According to PET-OMAD-S (machine-learned potential), tetragonal GaZrSi₂ (space group I4/mmm) has an elastic stiffness coefficient c44 of 48.65 GPa and a ν_VRH of 0.289. According to PET-OMat-S+D3(BJ) (machine-learned potential), trigonal ZnMg₃Si₂O₈ (space group P3̄m1) has an elastic stiffness coefficient c44 of 73.16 GPa, a ν_VRH of 0.315, a speed of sound (longitudinal, polycrystalline) of 7.371 km s⁻¹, a polycrystalline shear wave velocity of 3.833 km s⁻¹ and an elastic Debye temperature θD of 582.6 K. According to PET-OMat-S (machine-learned potential), Ta3TiN2 (space group P3m1) has an elastic stiffness coefficient c44 of 88.52 GPa, a ν_VRH of 0.332, a speed of sound (longitudinal, polycrystalline) of 5.256 km s⁻¹, a polycrystalline shear wave velocity of 2.636 km s⁻¹ and an elastic Debye temperature θD of 372.2 K. At the MACE-MPA-0 (machine-learned potential) level, rhombohedral AlRuBi₂O₆ (space group R3̄) shows an elastic stiffness coefficient c44 of 48.11 GPa, a maximum zone-centre phonon frequency ω_max of the modelled cell of 577.7 cm-1, a ν_VRH of 0.318, a speed of sound (longitudinal, polycrystalline) of 4.460 km s⁻¹, a polycrystalline shear wave velocity of 2.304 km s⁻¹ and an elastic Debye temperature θD of 334.9 K.